crystal & space group & case & method & remark & result \\
\hline
reaction AlH(CH3)2* → AlH(CH3)* + CH3* on Al-terminated γ-TiAl(110) precovered with 10.2 CH3 per nm² & - & 1.37 nm² cell & harmonic transition-state theory on r²SCAN+rVV10//rev-vdW-DF2 & the same calculation in rev-vdW-DF2 missed its lab check on clean surfaces' barriers; the surface itself rearranges; an adsorbed state may be short-lived; it may split as it lands; the layer has a lower arrangement that the search missed; the energy of spin polarization is rev-vdW-DF2's; the layer rearranges into a higher form than its reference, and a lower one may exist; may include a further rebuilding of the surface; the slab's lower magnetic state isn't used; may be too fast, as any rise to the separated fragments isn't counted & log10 k$_f$(200 °C) in s⁻¹ -21.7; log10 k$_f$(300 °C) in s⁻¹ -16.0; log10 k$_f$(400 °C) in s⁻¹ -12.0 \\
one Ta atom on free-standing monolayer 1H-MoS2 with three empty S columns about one ring & - & - & HSE06+rVV10 on r²SCAN+rVV10 geometries & not checked against measurements; leaving the opening costs more; at its deepest site the atom has taken the place of one Mo, which it pushed off & out-of-plane migration barrier through the layer, starting at the deepest site 2.34 eV \\
4H-SiC & P6$_3$mc & Mg-on-Si substitution next to a Mg-on-Si substitution, on the hexagonal site of Si and the quasi-cubic site of Si, net spin 3 μB at charge -1 and 2 μB at charge -2, in a metastable form at charge -2 & DD-r²SCAN & the spin is unsure; the pair isn't bound at some charges; such values missed their lab check & FWHM at 0 K of the luminescence from electron capture by a centre of charge -1 0.43 eV \\
bare amorphous InGaZnO4 & - & one impact of a neutral 5 eV F atom, incident along the normal, aimed at a point 0.1 Å from the highest In atom, on a line that passes 1.69 Å from O at the top and 0.10 Å from In 1.2 Å below the top, slab at 0 K, depths below the host's highest atom, negative above it & r²SCAN molecular dynamics & the total energy wasn't well conserved; one trajectory, not a mean; a learned potential made the glass & potential energy gained by the system at time 1.2 fs -0.24 eV; potential energy gained by the system at time 9.8 fs -0.50 eV; potential energy gained by the system at time 18.1 fs -0.91 eV; potential energy gained by the system at time 26.3 fs 0.42 eV; potential energy gained by the system at time 31.4 fs 3.50 eV; potential energy gained by the system at time 42.1 fs -0.51 eV \\
splitting of adsorbed CH into adsorbed carbon and adsorbed H on Al-terminated NiAl(100) & - & - & harmonic transition-state theory on RPBE//rev-vdW-DF2 & - & log10 k$_f$(200 °C) in s⁻¹ -3.0; log10 k$_f$(300 °C) in s⁻¹ -0.1; log10 k$_f$(400 °C) in s⁻¹ 1.9; log10 of the reverse rate coefficient in s⁻¹ per surface site at 300 °C, for unit coverages of the reacting species -0.6 \\
HF$_2$⁻ attack on a Si(OH)$_2$F-OSiH$_3$ cluster representing SiO$_2$ with Si–O bond rupture in aqueous medium & - & 1 further explicit water, etchant at 1 mol/L, associative path & ωB97M-V/C-PCM//B3LYP-D4 & this method missed its lab check; the change with temperature is unreliable; with so few waters the barrier may be far off & log10 of the Eyring rate constant per bond (s⁻¹) at 80 °C and 1 M etchant 6.2 \\
thermal ALD of Ni2Si on Ni-terminated δ-Ni2Si(100) (axes b < a < c) from Ni(dmap)2, then SiH2I2 & - & doses: 10 Pa for 2 s then 100 Pa for 10 s, with 5 s purges, dmap: 1-dimethylamino-2-propoxide & a mean-field microkinetic model on optB88-vdW//rev-vdW-DF2 (worse than guessing on published processes) & this model missed its lab check; growth from the precursor alone may be false; the model has no sink for the precursor's carbon, so any that stays limits growth; some by-products' volatility is assumed; saturation is unsure, as dense layers rebuild the surface; no growth of Ni2Si, with solid SiO2 favoured; that may be false, as this functional puts deposition too far uphill & net growth per cycle of nickel at a deposition temperature of 300 °C 0.00 atoms/nm²; net growth per cycle of silicon at a deposition temperature of 300 °C 0.00 atoms/nm² \\
gas-phase ion-pair formation e⁻ + BMe2(acac) → BMe(acac)⁺ + CH3⁻ + e⁻ & - & acac: acetylacetonato & PBE0-D3(BJ)//ωB97X-D3(BJ) & not checked against measurements & thermochemical threshold at 0 K 8.07 eV \\
monoclinic Ga$_2$O$_3$ & - & Be-on-Ga substitution next to the Li interstitial, charge 0, at a 4-fold site of Ga, Cs symmetry, local vibrational mode: the 2nd highest of 2, shared by the defect's Li and Be & RPBE at r²SCAN's lattice & its lab check passed, but had no case like this & harmonic vibrational frequency 916 cm^-1 \\
reaction Rh(EtCp)(chd)* → Rh(chd)* + (EtCp)* on Rh(211) precovered with 7.9 NH per nm² & - & 1.78 nm² cell, chd: 1,3-cyclohexadiene & harmonic transition-state theory on rev-vdW-DF2 & this method missed its lab check on clean surfaces' barriers; only an estimate, as no saddle converged; may be too fast, as any rise to the separated fragments isn't counted & log10 k$_f$(200 °C) in s⁻¹ -4.6; log10 k$_f$(300 °C) in s⁻¹ -1.7; log10 k$_f$(400 °C) in s⁻¹ 0.3; log10 γ (reaction probability per gas-phase collision with the surface, no blocking by the layer, 300 °C) -10.9 \\
vertical heterostructure of one GaS monolayer on one polar α-In$_2$Se$_3$-type Ga$_2$Te$_3$ monolayer & - & 2×2 on √3×√3 cells, rotated by 30°, the polar layer strained to fit, the polar layer's dipole away from GaS, which lies on its sixfold side & HSE06 on r²SCAN+rVV10 geometries & not checked against measurements & calculated bandgap energy 0.80 eV \\
In-Ga-Zn oxide (amorphous, 2:3:1 metal atomic ratio) & - & O atom (bonded to 2 In and 1 Ga; to 3 In and 1 Ga without the defect; 3.18 Å from the defect) at interstitial H (charge -1; as a hydroxyl; nearest metals In at 2.6 Å, In at 2.7 Å, In at 2.7 Å, In at 2.8 Å and In at 2.9 Å) & r2SCAN & such values missed their lab check; a learned potential made the glass; it may ionize in a larger cell; metals trap two of the electrons, and in HSE06 such forms are almost never as stable as charge +1; includes a lasting rearrangement of the glass; the sign means little, as η is near 1 & nuclear quadrupole coupling constant C_Q of ¹⁷O 4.77 MHz; quadrupolar asymmetry parameter η$_Q$ 0.92 \\
clean monoclinic HfO$_2$(001) surface & - & surface Hf atom (bonded to 5 O, and to F and C of the adsorbate; 1.4 Å below the adsorbate-free surface's top heavy atom) beside reacted hexafluorobutadiene (split into C4F4 (on Hf and O) and 2 × F (on Hf)), coverage 0.95 per nm² & r²SCAN on r²SCAN+rVV10 geometries & the surface is metastable, as it has a lower form; other products may be lower & Bader effective charge of hafnium in the ground state 2.60 e; QTAIM charge of Hf in the presence of the core hole, including the hole's charge 2.73 e \\
Ge_2Si≡Ge• near SiO$_2$ on relaxed Si$_{0.25}$Ge$_{0.75}$(001) & - & 0.5 Å into the Si0.25Ge0.75 from interface 2, total charge 0, reaction: Ge-H → bare Ge + H on a nearby anion & r2SCAN & one path at one site in one model; only H's modes are counted; the same calculation in HSE06 missed its lab check & zero-point energy correction to the forward activation energy, with hydrogen -0.079 eV; zero-point energy contribution to the forward reaction barrier for deuterium -0.056 eV; zero-point shift of the backward barrier, protium -0.175 eV; zero-point correction to the reverse barrier with deuterium -0.124 eV; zero-point energy of the products minus that of the reactants, with hydrogen 0.096 eV; ΔZPE of reaction for D 0.068 eV \\
amorphous ternary oxide containing indium and zinc in a mole ratio of 1 to 5 & - & O atom (neighbours Zn at 1.90 Å (which has 3 O), Zn at 1.98 Å (4 O), Zn at 2.02 Å (4 O), In at 2.44 Å (6 O); 2.45 Å from the defect) at an O vacancy (charge +2; the missing O was bonded to 4 Zn; nearest metals Zn at 2.0 Å, Zn at 2.1 Å, Zn at 2.3 Å, Zn at 2.5 Å and Zn at 3.3 Å), 1 eV broadening, energy scale calibrated to ZnO's measured peak & r²SCAN with a full core hole & such values missed their lab check; a learned potential made the glass; includes a lasting rearrangement of the glass & O K-edge onset energy (σ = 0.25 Mb) 531.32 eV; O K-edge XAS intensity-weighted average energy (IWAE, 528–548 eV) 538.29 eV; energy position of peak 1 of 3 in the O K-edge X-ray absorption near-edge structure 533.9 eV; O K-edge photoabsorption peak location (no. 2 of 3) 537.6 eV; energy of the 3rd of 3 absorption maxima at the oxygen K edge 543.0 eV \\
bare (0001) face of beta-Si$_3$N$_4$ & - & N atom (in C8H21N2Si; bonded to 2 C and Si, and to Si of the surface) of reacted SiH2(NEt2)2 (split into C8H21N2Si (on N and Si) and H (on Si)), coverage 0.67 per nm² & PBEsol ΔSCF on r²SCAN+rVV10 geometries & not checked against measurements; the surface is metastable, as it has a lower form; other products may be lower & N 1s CLS vs. N bonded to 2 C and Si in gaseous SiH2[N(C2H5)2]2 2.29 eV \\
reaction iPr-amd* → CH3CH(CH3)NC(CH2)NCH(CH3)CH3* + H* on Al/Cu-terminated η2-CuAl(001) (axes b < c < a) & - & iPr-amd: N,N'-diisopropylacetamidinate & harmonic transition-state theory on r²SCAN+rVV10//rev-vdW-DF2 & the same calculation in rev-vdW-DF2 missed its lab check on barriers & log10 k$_f$(200 °C) in s⁻¹ -1.4; log10 k$_f$(300 °C) in s⁻¹ 1.1; log10 k$_f$(400 °C) in s⁻¹ 2.9; log10 of the reverse rate coefficient in s⁻¹ per surface site at 300 °C, for unit coverages of the reacting species 4.2 \\
dissociation of adsorbed HCOOH into adsorbed HCO and adsorbed OH on Ru(0001) bearing 0.6 p-cymene molecules per nm² & - & 1.59 nm² cell, cymene: p-cymene & RPBE//rev-vdW-DF2 & an adsorbed state may be short-lived & activation barrier for the back reaction starting from separately adsorbed products 0.76 eV \\
the reaction CH3* → CH2* + H* on Ni/Si-terminated NiSi(111) precovered with 5.2 CH3 per nm² & - & 1.16 nm² cell & RPBE//rev-vdW-DF2 & - & activation barrier relative to the adsorbed reactant 0.85 eV; transition-state destabilisation relative to the clean surface, both energies referenced to the gas (positive = less stable) 0.72 eV \\
C lattice diffusion in bcc Ta & - & - & r2SCAN & this method missed its lab check & sum of migration energy and any defect formation energy 1.58 eV \\
w-AlN & - & Zr-on-Al substitution next to the N self-interstitial, charge -1, spin 1/2, about C1 symmetry, nucleus: N with 4 Al at 1.82 to 1.96 Å, 4.5 Å from the atom with the most spin & r²SCAN on HSE06 geometries & this charge is never the stable one; in a test radical the isotropic part was over 25% off the all-electron value & isotropic hyperfine parameter A$_{iso}$ of ¹⁴N 17.1 MHz; nitrogen-14 anisotropic hyperfine parameter (A∥ − a)/2 3.31 MHz \\
otherwise adsorbate-free GaAs(110) surface & - & reaction CH3* → CH2* + H* (decomposition of an adsorbed fragment; the group's H moves to a surface Ga atom that is two bonds from its site, and its C atom bonds to a surface As atom that is bonded to its site) at two bonded surface atoms (Ga-CH3 and As-H), 1.35 nm² cell & transition-state theory on rev-vdW-DF2//r²SCAN+rVV10 & r2SCAN+rVV10 missed its lab check on barriers & common logarithm of the reaction rate constant over the barrier (s⁻¹) at T = 400 °C -8.9; common logarithm of the reaction rate constant over the barrier (s⁻¹) at T = 550 °C -4.9; common logarithm of the reaction rate constant over the barrier (s⁻¹) at T = 700 °C -2.1 \\
ScAl & Pm-3m & Pd migration by the vacancy mechanism, on Sc's site, paired with a vacancy of Sc & RPBE on r²SCAN geometries & not checked against measurements; may not be converged with the cell's size & solute–vacancy binding energy (positive = attractive) 0.08 eV \\
bare RuAl(110) & - & ordered monolayer of the carboxylic acid C7HF5O2 (R-COOH → RCOO* + ½ H2, R = pentafluorophenyl), 2.66 molecules per nm², 1 per cell & optB88-vdW on rev-vdW-DF2 geometries & not checked against measurements; r2SCAN+rVV10's magnetism here may be an artefact & reaction energy per molecule relative to the uncoated surface and gas-phase molecules (negative = favorable) -1.83 eV \\
interstitially incorporated H close to where the SiO$_2$ film meets the 4H-SiC(1$\bar{1}$00) substrate & - & 1.8 Å into the amorphous SiO2 from interface 2, bonded to 1 O at charge +1, bonded to 1 O at charge -1 & HSE06 & one site in one model; involves a charge that breaks a bond of the interface's own; the H stays a proton, with its electrons on the stack's own atoms; this method missed its lab check & 0/-1 CTL referenced to the VBM of amorphous SiO$_2$ 3.95 eV; E$_C$ − E$_t$ (0/-1, a-SiO$_2$) 3.52 eV \\
amorphous In-Zn oxide (In:Zn = 5:1) & - & O atom (bonded to 3 In and 1 Zn; 2.87 Å from the defect) at interstitial H (charge -1; as a hydroxyl; nearest metals Zn at 2.4 Å, In at 2.6 Å, In at 2.6 Å, In at 2.7 Å and In at 2.9 Å) & LAK on r²SCAN geometries & such values missed their lab check; a learned potential made the glass; metals trap two of the electrons, and in HSE06 such forms are almost never as stable as charge +1; includes a lasting rearrangement of the glass & nuclear quadrupole coupling constant C_Q of ¹⁷O -1.38 MHz \\
(010)-oriented monoclinic ZrO$_2$ between two (001)-oriented TiN electrodes with O added at an areal density of 5.5 nm⁻² & - & Ti atom (bonded to 1 O at 1.83 Å, 4 N at 1.95 to 2.23 Å and 1 F at 2.36 Å; bonded to the added F; in the electrode's outer plane) at F on N's site (in the electrode's outer plane) in a stack & r²SCAN ΔSCF & atoms' shifts narrowly missed their lab check; one small model of the interface & Ti 2p3/2 BE (vs. E$_F$, calibrated to one measured line) 455.72 eV; Ti 2p binding energy shift with respect to the average peak position within the electrode without the defect 0.68 eV \\
polar orthorhombic HfO$_2$ (space group Pca2_1) with 6.25% of the cations replaced by Al and 6.25% by Nb & - & (001) film at -2% biaxial strain, one quasi-random Hf28Al2Nb2O64 cell, uniform polarization reversal with oxygen crossing the cation planes, through Pbcm & r²SCAN+rVV10 & not checked against measurements & ΔE$_{sw}$ (switching barrier) 138.1 meV per formula unit; total energy change on polarization reversal with the dopant configuration frozen 1.4 meV per formula unit; spontaneous polarization P$_s$ (half the switched charge along c) 70.9 μC cm⁻² \\
layered hexagonal (held flat) GaN with Mg on 16.7% of the cation sites and Ta on 8.33% of the cation sites & - & stress-free, one quasi-random Ga36Mg8Ta4N48 cell & r²SCAN+rVV10 & not checked against measurements & energy referenced to the wurtzite polymorph 318.7 meV per formula unit \\
acid dissociation [Hg(C$_3$H$_3$O$_4$)(OH)(H$_2$O)$_2$] ⇌ [Hg(C$_3$H$_2$O$_4$)(OH)(H$_2$O)$_2$]⁻ + H⁺ in water & - & ligand, in any protonation state: malonate & r²SCAN-D4/SMD//B3LYP-D4 with 12 explicit outer waters & the same calculation in ωB97M-V/SMD missed its lab check; the method's mean absolute error on like measurements is 2.6 log units; a structure keeps a stray imaginary mode & pKa value at 25 °C 3.2 \\
gas-phase abstraction Rh(MeCp)(chd) + F → Rh(cyclo[C(CH2)CHCHCHCH])(chd) + HF & - & chd: 1,3-cyclohexadiene & transition-state theory with Eckart tunneling on ωB97M-V//ωB97X-D3(BJ) & not checked against measurements; in ωB97M-V at 300 °C it's limited by collisions, so only an upper bound; overstated, as the saddle lies below the reactants & log10 of the reaction efficiency k/k$_{coll}$ at 100 °C in the high-pressure limit 0.0; log10 of the reaction efficiency k/k$_{coll}$ at 200 °C in the high-pressure limit 0.0; log10 of the reaction efficiency k/k$_{coll}$ at 300 °C in the high-pressure limit 0.0; log10 of the reaction efficiency k/k$_{coll}$ at 400 °C in the high-pressure limit 0.0 \\
monoclinic ZrO2 & P21/c & C on O's site next to Ca on Zr's site, charge -1, spin 1/2, on the O site with 3 Zr at a mean 2.09 Å, about C1 symmetry, nucleus: Ca with 6 O at 2.21 to 2.42 Å, part of the defect, 2.99 Å from the atom with the most spin & HSE06 & the isotropic part lacks core polarization & isotropic ⁴³Ca hyperfine coupling a 0.65 MHz; anisotropic ⁴³Ca hyperfine constant b (A∥ = a + 2b) -0.08 MHz \\